{"compound": "ZrReSi(11-21)", "space_group": "P-62m, No. 189", "method": "RPBE", "oxygen adsorption energy calculated with the RPBE functional [eV]": -1.91}